aqueous reaction of water with the SiGe model cluster GeH₂(SiH₃)-SiH₃ that breaks the Ge–Si bond, 4 further explicit waters, in pure water, direct path with no adduct by ωB97M-V/SMD//B3LYP-D4 (remark: this method missed its lab check; in ωB97M-V/SMD it lies below a neighboring minimum, so is no barrier from that side) → ΔG_TS2 (Ge-O breaking + H transfer, T = 25 °C, relative to the free reactants) 174.6 kJ/mol
pristine MgO(100), ordered monolayer of the alcohol C10H5F17O (R-OH → RO* + H*, R = 1H,1H,2H,2H-perfluorodecyl, H* on a surface anion), 2.84 molecules per nm², 1 per cell by BEEF-vdW on rev-vdW-DF2 geometries (remark: this kind of calculation missed its lab check; such changes were mostly too negative; protons moved, so the layer isn't quite the equation's product) → surface-dipole contribution to the work function change on coating (vacuum-level step, no band bending) 0.11 eV
a free-standing (112) film of 8 cation layers cut from tetragonal (P42/nmc) Hf0.5Zr0.5O2, indexed on a 3.6 × 3.6 × 5.2 Å cell, Hf and Zr in alternate planes, with 1 × (O replaced by NH) on each face per 37 Å² cell by r2SCAN+rVV10 (remark: not checked against measurements; it may have no barrier to the lower form; only metastable) → interlayer spacing between cation layers 1 and 2 (numbered from the surface, averaged over both faces) 1.526 Å, interlayer spacing between cation layers 2 and 3 (numbered from the surface, averaged over both faces) 1.908 Å, interlayer spacing between cation layers 3 and 4 (numbered from the surface, averaged over both faces) 1.821 Å, interlayer spacing between cation layers 4 and 5 (numbered from the surface, averaged over both faces) 1.806 Å
O vacancy with added H near the Al₂O₃/Ge(001) interface, 0.4 Å into the amorphous Al2O3 from interface 1, the upper (001) face of Ge against Al2O3 by HSE06 hybrid DFT (remark: one site in one model; a metastable level; includes a wider rearrangement of the stack; its rebonding leaves an atom further out short of a bond; this method missed its lab check) → defect level (0/-1) above E_V of germanium 0.09 eV